compound; symmetry; case; method; remark; surface energy σ [J/m^2]
Ca₂As₂O₇ (calcium pyroarsenate); Fd-3m, cubic; (110) surface plane; r2SCAN; -; 1.0
Ba₄V₂O₈Te; I-42d, tetragonal; (111) surface plane; r2SCAN; perhaps lowered by a distortion; 0.5
CuGaCOCl₄; P-1, triclinic; (021) surface plane; r²SCAN+rVV10; perhaps lowered by a distortion; 0.1
ScNi₄Si; Cmmm, orthorhombic; (201) surface plane, spin polarization neglected; PBEsol; -; 2.2